LaAu, thin film exposing the (001) face, film thickness ~9 Å by v2-sregTM -> DOS within ~0.2 eV of E_F 1.061 states/eV per atom
MgSc2B6(10-10) surface (P6/mmm, #191), t_film = 18.6 Å by DFT-HSE06 -> DOS within ~0.2 eV of E_F 0.156 states/eV per atom
Pt2Te (P63/mmc), (10-11) surface, 12.6 Å film by r2SCAN+SOC -> DOS within ~0.2 eV of E_F 0.503 states/eV per atom
Pt3Au (Pmmm) by TASK -> DOS within ~0.2 eV of E_F 1.285 states/eV per atom, mean carrier speed at the Fermi energy 3.262 10⁵ m/s
WCoPt2 (I4/mmm), (100) surface, 5.7 Å film by DFT-r2SCAN (remark: doubtful) -> DOS within ~0.2 eV of E_F 0.524 states/eV per atom, degree of spin polarisation around E_F -14.89 %
Pd6Al5(001) surface (Immm, #71), t_film = 19.3 Å by DFT-HSE06 -> DOS within ~0.2 eV of E_F 0.311 states/eV per atom
TiIn3 (I4/mmm) by DFT-PBEsol -> DOS within ~0.2 eV of E_F 0.516 states/eV per atom, mean carrier speed at the Fermi energy 4.392 10⁵ m/s, isotropic shear modulus μ (Hill approximation) 47.38 GPa, Young's modulus E in the Hill approximation 119.7 GPa, C11 136.3 GPa, C12 77.87 GPa
Ca4Ga2Al (R-3m), (0001) surface, 16.7 Å film by WC -> DOS within ~0.2 eV of E_F 0.543 states/eV per atom
Sc2GaSn3(101) surface (I4_1/amd, #141), t_film = 8.2 Å by DFT (LDA) -> DOS within ~0.2 eV of E_F 0.660 states/eV per atom
B2 VRu (Pm-3m), (110) surface, 8.4 Å film by WC -> DOS within ~0.2 eV of E_F 1.074 states/eV per atom
Mn2ZnO6(10-11) surface (P-31m, #162), t_film = 11.9 Å by DFT-PBEsol -> DOS within ~0.2 eV of E_F 0.348 states/eV per atom, degree of spin polarisation around E_F 99.82 %, highest spin magnetic moment among all atomic sites 2.106 μ_B
Mg3Y2Sc (P4/mmm) by DFT-r2SCAN -> DOS within ~0.2 eV of E_F 1.117 states/eV per atom
BaLaAl2Ge2(11-20) surface (P-3m1, #164), t_film = 8.6 Å by DFT-PBEsol -> DOS within ~0.2 eV of E_F 0.528 states/eV per atom
Pd4CuSn (C2/m, #12) by DFT-HSE06 -> DOS within ~0.2 eV of E_F 0.304 states/eV per atom
Zr4N5(100) surface (I4/m, #87), t_film = 3.6 Å by MS0 -> DOS within ~0.2 eV of E_F 0.174 states/eV per atom
GaSn2Sb(110) surface (I-42d, #122), t_film = 11.2 Å by DFT-HSE06 -> DOS within ~0.2 eV of E_F 0.071 states/eV per atom